First-principles data

Formula	Space group	System	Functional	Remark	Result
ZnNiSb2S5	Pm	-	r2SCAN+rVV10	-	calculated band-gap energy 0.48 eV
AlSi5B23	P1	-	the RPA on formation and cohesion (on r2SCAN's orbitals)	-	formation energy in the random phase approximation -0.02 eV atom⁻¹; RPA cohesive energy 5.34 eV atom⁻¹
Ba4Gd3Y5O15	Pm	-	DFT (r2SCAN)	-	formation energy -3.42 eV atom⁻¹
NiTh5N4	R3m	-	DFT (r2SCAN)	-	formation energy -1.34 eV atom⁻¹
AlB3C3	P21/c	-	DFT (r2SCAN)	-	bulk elastic modulus 118 GPa
Zr3MoN6	P21/m	-	DFT (r2SCAN)	-	mean atomic volume 12.7 A^3/atom
BaHg2(AsO4)2	R-3	-	hybrid DFT (HSE06)	-	calculated band-gap energy 2.62 eV
SnWO5	P21	-	r2SCAN+rVV10	-	formation energy -2.14 eV atom⁻¹
NdTm4OsTe4	Cm	-	r2SCAN+rVV10	-	formation energy -1.25 eV atom⁻¹
VSi2O6	C2/c	-	r2SCAN+U	the magnetic order is undecided	maximum on-site magnetic moment 0.79 μB; magnetization 0.11 T; magnetic energy difference ΔE = E_other − EFM (lowest-energy other order) 0.0 meV per magnetic atom
AgTaSb2S6	Pbcn	-	r2SCAN+rVV10	-	mean atomic volume 22.0 A^3/atom
CrSi3	Fmmm	-	DFT (r2SCAN)	-	formation energy 0.06 eV atom⁻¹
SrY2ZnO5	Imm2	-	DFT (r2SCAN)	-	mean atomic volume 13.6 A^3/atom
MoCo	Cmme	(112) surface	DFT (r2SCAN)	-	specific surface energy 2.44 J/m²
GaTi2SiN5	P4/nmm	-	DFT (r2SCAN)	-	total magnetic moment per atom 0.00 μB per atom
CoB2O4	C2/c	-	r2SCAN+U	-	mean atomic volume 7.9 A^3/atom